Calculated properties

* clean monoclinic HfO2(-111) slab, N atom (bonded to 2 C and Hf) of intact adsorbed HfCp(NMe2)3, areal coverage of 0.76 per square nanometer: r²SCAN+rVV10 smallest bonded N–C distance 1.44 Å, longest N–C bond length 1.46 Å, N–Hf bond length 2.11 Å, height z (z = 0 at the top heavy atom of the adsorbate-free surface) 2.5 Å
* gas-phase dissociative electron attachment e⁻ + GeMe2 → GeMe + CH3⁻: CCSD(T)//ωB97X-D3(BJ) (remark: not checked against measurements; a structure keeps a stray imaginary mode) 0 K thermochemical threshold energy 2.68 eV
* vapor-phase oxidative addition (OA) step PtCl2(CO)2 + SiH2Cl2 → Pt(SiH2Cl)Cl3(CO)2: PW6B95-D3(BJ)//ωB97X-D3(BJ) (remark: the same calculation in ωB97M-V missed its lab check on activation energies; part of the path wasn't followed, so the barrier may be higher) enthalpy of the singlet transition state relative to the separated reactants at 298 K 182.4 kJ mol⁻¹
* LiNbO3 (space group R3c, No. 161), LiNbO3 prototype, isotropic in-plane tensile strain in (10-10), out-of-plane dimension relaxed: r2SCAN elastic strain energy per atom under a biaxial strain of 6.9% 60.9 meV atom⁻¹, elastic strain energy per atom under a biaxial strain of 8% 76.0 meV atom⁻¹, elastic strain energy per atom under a biaxial strain of 10% 102.5 meV atom⁻¹
* post-reaction complex of the ligand exchange SiHCl3 + Al(C2H5)3 → SiHCl2CH2CH3 + Al(C2H5)2Cl in the gas phase, multiplicity: singlet: r²SCAN-D4//ωB97X-D3(BJ) (remark: not checked against measurements) H(298 K) − ΣH(free reactants, 298 K) -145.3 kJ mol⁻¹
* C2H4(a) → CH2CH(a) + H(a) on CoSi2(110)-Co/Si: RPBE//rev-vdW-DF2 (remark: not checked against measurements) ΔrE for separately adsorbed species 0.44 eV
* diamond-cubic Ge (space group Fd-3m), Ag on Ge's site: r²SCAN with HSE06 band edges (remark: an unsure finite-size correction; spin-orbit coupling matters here, and is left out; less sure for a partly filled d or f shell; a charge may not be stable; this method missed its lab check) charge-state transition level (+/0) referenced to the VBM 0.08 eV, donor ionization energy (+/0) 0.68 eV, charge-state transition level (-/2-) referenced to the VBM 0.66 eV, charge-state transition level (-/2-) under the CBM 0.10 eV [expt.: Ge (Fd-3m): defect level above the valence band 0.035 eV (for Ag, donor, substitutional, DLTS), defect level above the valence band 0.035 eV (for Ag, donor, +/0, substitutional, DLTS), defect level below the conduction band 0.28 eV (for Ag, acceptor, second of three levels)]
* bcc Mo Σ9 (114)[1-10] symmetrical tilt grain boundary containing Ru, occupying Mo lattice sites, 1.19 solutes per nm²: LAK + Landauer transport (remark: the same calculation in r2SCAN missed its lab check on pure metals' clean boundaries; may not be converged) impurity-induced excess boundary resistance (resistance × area) 0.028 fΩ m², AR 0.987 fΩ m², mean electron reflectivity 53.9 %, G/A (Landauer) 0.5461 ×10¹⁵ S/m²
* gaseous SeO2Br⁻, singlet, anion of: bromodioxoselenium: ωB97X-D3(BJ) ω_harm (mode 1 of 6, numbered by increasing wavenumber) 143 cm⁻¹, ω_harm (mode 2 of 6, numbered by increasing wavenumber) 162 cm⁻¹, ω_harm (mode 3 of 6, numbered by increasing wavenumber) 265 cm⁻¹, ω_harm (mode 4 of 6, numbered by increasing wavenumber) 395 cm⁻¹, ω_harm (mode 5 of 6, numbered by increasing wavenumber) 974 cm⁻¹, ω_harm (mode 6 of 6, numbered by increasing wavenumber) 994 cm⁻¹
* polar orthorhombic (Pca21) Hf0.5Zr0.5O2 with Ce on 9.38% of the cation sites, zero stress, one Zr15Hf14Ce3O64 special quasirandom structure (SQS): LDA (remark: not checked against measurements) VRH bulk modulus 229 GPa, G_VRH 106 GPa
* the reaction CH3C(C)C* → CH2C(C)C* + H* on Ni(111): r²SCAN+rVV10//rev-vdW-DF2 (remark: not checked against measurements) ΔrE for separately adsorbed species 0.79 eV
* 5-layer stack of WS2 in AbA BaB CbC BcB CbC stacking, sites labeled bottom to top, uppercase for anions and lowercase for cations: r²SCAN+rVV10 (remark: not checked against measurements) interlayer E_bind (per interface) 22.63 meV Å⁻², dipole potential step (upper vacuum relative to lower vacuum) 55.5 mV, out-of-plane 2D polarization (positive upward) 0.491 pC/m
* bare Ru(0001) surface, reaction Hf(OtBu)4 → C16H35HfO4* + H* (by C-H scission; Hf(OtBu)4 = tetrakis(tert-butoxo)hafnium) at a full inhibitor layer of bis(dimethylamino)dimethylsilane (bound by SiMe2(NMe2)2 → SiC6H17N2* + ½ H2; 1.9 per nm²), less one molecule per cell,, lateral cell area 1.57 nm², under 10 Pa of gas: transition-state theory on optB88-vdW//r²SCAN+rVV10 (remark: not checked against measurements; with estimated vibrations) kB T² d ln k/dT for the reaction from the adsorbed state at 250 °C 0.67 eV, log10[k(250 °C)/s⁻¹] for the adsorbed precursor state reacting 4.9, log10(k_rev/s⁻¹) at 250 °C 6.9, decadic logarithm of the reaction probability per incident molecule at 250 °C -0.7
* amorphous In-Ga-Zn-O (In:Ga:Zn = 4:2:3), O atom (bonded to 1 Ga and 3 Zn at 1.90 to 2.09 Å), defect-free, melt-quenched sample 6: r2SCAN (remark: such values missed their lab check; a learned potential made the glass; the sign means little, as η is near 1) ¹⁷O QCC (C_Q) -2.17 MHz, asymmetry parameter of the nuclear quadrupole interaction 0.97
* clean (001) face of TiSi2 in the C54 structure, Si atom (bonded to N and 3 C; one of 2 alike) of intact adsorbed SiMe3(NHSiMe3), areal coverage of 0.64 per square nanometer: r²SCAN+rVV10 (remark: the thin slab distorts; the surface is metastable, as it has a lower form; a bond of the surface opens) Si–N bond length 1.73 Å, smallest bonded Si–C distance 1.86 Å, longest Si–C bond length 1.89 Å, height z (z = 0 at the top heavy atom of the adsorbate-free surface) 4.3 Å
* Si(001)-(2×1) slab with the remaining surface sites passivated by hydrogen, band of the antisymmetric Si-H stretch of SiH3 bonded to Si (one mode per cell) at the reacting site after the step Si2H6(g) → SiH3* + SiH3* (at neighbouring atoms of two dimers in one row (bare Si and bare Ge)), simulation cell of 2.4 nm²: PBEsol (remark: not checked against measurements; the product may have lower forms) surface-normal component of the infrared intensity per cell 7.6 km/mol
* non-crystalline In-Ga oxide of metal composition In:Ga = 1:1, O atom (bonded to 2 In and 1 Ga; 3.91 Å from the defect) at an O vacancy holding two H (charge 0; as two H on metals; the missing O was bonded to 1 In and 2 Ga; nearest metals Ga at 1.9 Å, Ga at 2.0 Å, In at 2.2 Å, In at 3.2 Å and Ga at 3.2 Å): LAK on r²SCAN geometries (remark: such values missed their lab check; a learned potential made the glass) ¹⁷O QCC (C_Q) 4.78 MHz
* amorphous In-Ga oxide (In:Ga = 3:1), In atom (bonded to 4 O at 2.02 to 2.09 Å), defect-free, quenched sample 1: r²SCAN with semicore states (remark: such values missed their lab check, which had only other elements; a learned potential made the glass) ¹¹⁵In nuclear quadrupole coupling constant (C_Q) -318 MHz
* (Ga, Ta) co-doped monoclinic Hf0.5Zr0.5O2 (P21/c) with 3.12% Ga and 3.12% Ta on the cation sites, zero stress, one Hf15Zr15GaTaO64 special quasirandom structure (SQS): r²SCAN+rVV10 density 8.014 g cm⁻³, effective frequency of the polar lattice vibrations 345 cm⁻¹
* InGaZnO4 (space group P2/m, No. 10), missing O atom neighboring Al on the Zn site, ordered-cation cell, O site, neighbours 2 Ga + 2 Zn, d_avg = 2.03 Å, M = 1 μB (q = +2), M = 0 μB (q = +1), metastable at q = +2: r2SCAN (remark: one charge is never the lowest (negative U); the pair isn't bound at some charges) configuration coordinate displacement ΔQ for the +2/+1 transition 4.86 amu^½ Å, largest single-atom relaxation between charge states +2 and +1 0.27 Å
* interstitially O-doped asymmetric Σ75 52.2° (3 -4 0)/(2 -11 10) GB of CsCl-type RuAl, site ranked 1 of 127 by stability with a machine-learned interatomic potential (1 = most stable), 0.75 solute atoms/nm²: PBEsol + Landauer transport (remark: the same calculation in r2SCAN missed its lab check on pure metals' clean boundaries) impurity-induced excess boundary resistance (resistance × area) 0.080 fΩ m², AR 1.36 fΩ m², average electron reflection coefficient, incident from the (3 -4 0) grain 64.9 %, average electron reflection coefficient, incident from the (2 -11 10) grain 65.0 %, G/A (Landauer) 0.4779 ×10¹⁵ S/m²
* Ti2AlN (space group P6_3/mmc, No. 194), W diffusing by the vacancy mechanism, substitutional on the Al site, paired with V_Al: optB86b-vdW on r²SCAN geometries (remark: not checked against measurements; activation energies built on it missed their lab check) barrier to migration parallel to the (001) plane 1.00 eV, E_saddle,max (solute hops) − E_min (solute–vacancy pair) 1.00 eV
* gas-phase dissociative electron attachment e⁻ + MoCl3(PMe3)2 → MoCl2(PMe3)2 + Cl⁻: PBE0-D3(BJ)//ωB97X-D3(BJ) (remark: not checked against measurements; a ground state's spin is unsure) 0 K thermochemical threshold energy 0.13 eV
* TiN(100) (clean surface), reaction MeSH → CH3S* + H* (by C-H scission, with the H going to the surface's N; MeSH = methanethiol), supercell area of 1.16 nm²: r²SCAN+rVV10 H–N separation at the saddle point for the bond that forms 1.22 Å, dTS(C–H) of the bond cleaved in the reaction 1.50 Å, lower bound on the saddle-point imaginary frequency 1067 cm⁻¹
* Ga2O3 (amorphous), O atom (bonded to 3 Ga; 2.89 Å from the defect) at an O vacancy holding one H (charge +1; as H on metal; the missing O was bonded to 3 Ga; nearest metals Ga at 1.9 Å, Ga at 2.2 Å, Ga at 2.3 Å, Ga at 3.3 Å and Ga at 3.7 Å): r2SCAN (remark: not checked against measurements; a learned potential made the glass; without the cell's charged background, about 0.2 eV higher per unit of positive charge; with the core hole its sign may differ) initial-state O 1s core-level binding energy shift relative to the O average in the defect-free film -0.57 eV, initial-state O 1s core-level shift (CLS) from the same atom's binding energy in the pristine structure 0.02 eV
* Al (space group Fm-3m, No. 225), constant hydrostatic P = −2 GPa, tension ∥ [111], other σij relaxed, σ and ε referenced to the state under P alone: r2SCAN ε_trans (⊥ load, ⊥ [1-10]) at ε_axial = +1% -0.3 %, ε_trans (⊥ load, ⊥ [1-10]) at ε_axial = +2.5% -0.6 %, ε_trans (⊥ load, ⊥ [1-10]) at ε_axial = +5% -1.2 %, ε_trans (⊥ load, ⊥ [1-10]) at ε_axial = +7.5% -1.6 %, ε_trans (⊥ load, ⊥ [1-10]) at ε_axial = +10% -2.0 %, ε_trans (⊥ load, ⊥ [1-10]) at ε_axial = +12.5% -2.3 %
* gas-phase reaction SnMeCl3 → SnMeCl2 + Cl: a collision-limit estimate on ωB97M-V//PBE0-D3(BJ) (remark: not checked against measurements) upper bound on log10(k∞/s⁻¹) at 200 °C -23.4, upper bound on log10(k∞/s⁻¹) at 300 °C -16.3, upper bound on log10(k∞/s⁻¹) at 400 °C -11.3
* Σ25 (430)[001] symmetric tilt grain boundary in CsCl-type NiAl: r2SCAN (remark: not checked against measurements; may depend on the cell's size) work of separation (W_sep) 2.95 J/m^2
* anatase (TiO2), Fe on the Ti site, charge +1, spin 3/2, about D2d symmetry, nucleus: Ti with 6 O at 1.91 to 2.01 Å, 3.8 Å from the atom with the most spin, mean of 4 alike: HSE06 (remark: hardly checked against measurements for such a metal; a lower, rearranged state exists) smallest-magnitude principal value of the ⁴⁷Ti hyperfine tensor -0.35 MHz, intermediate-magnitude principal value of the ⁴⁷Ti hyperfine tensor -0.36 MHz, largest-magnitude principal value of the ⁴⁷Ti hyperfine tensor -0.56 MHz, core spin-polarisation contribution to the ⁴⁷Ti Fermi contact term 0.05 MHz
* methylated a-SiO2 slab modeling SiOCH, bearing 2.8 Si-CH3 groups and 1.4 OH groups per nm², reaction MeSH → SMe* + H* (by S-H scission, opening one of the surface's Si-O bonds; MeSH = methanethiol), lateral cell area 1.45 nm², under 10 Pa of gas: transition-state theory on optB88-vdW//r²SCAN+rVV10 (remark: r2SCAN+rVV10 missed its lab check on sticking probabilities; one patch of a glass that a learned potential made; the product can fall back, so it assumes a further step that takes 1 s; the slab may have a lower form) log10 of the net turnover frequency in s⁻¹ at 150 °C, neglecting competing reactions -11.9, log10 of the net turnover frequency in s⁻¹ at 250 °C, neglecting competing reactions -12.1, log10 of the net turnover frequency in s⁻¹ at 350 °C, neglecting competing reactions -12.3, log10 of the net turnover frequency in s⁻¹ at 450 °C, neglecting competing reactions -12.4
* amorphous In-Ga-Zn-O (In:Ga:Zn = 5:1:6), Zn atom (bonded to 4 O; 2.59 Å from the defect) at an O vacancy holding one H (charge -1; as H on metal; the missing O was bonded to 2 In and 2 Zn; nearest metals Zn at 1.8 Å, In at 2.0 Å, Zn at 2.3 Å, In at 2.7 Å and In at 3.7 Å): HSE06 on r²SCAN geometries (remark: such values missed their lab check; a learned potential made the glass; it may ionize in a larger cell; metals trap two of the electrons, and in HSE06 such forms are almost never as stable as charge +1) ⁶⁷Zn quadrupole coupling constant (C_Q) 21.4 MHz
* gaseous InH3(NMe3)⁻, doublet, in loosely held pieces, anion of: trihydrido(trimethylamine)indium: ωB97X-D3(BJ) (remark: the ion is at best metastable) In partial atomic charge (Hirshfeld) -0.23 e, unpaired spin population on indium from Hirshfeld analysis 0.83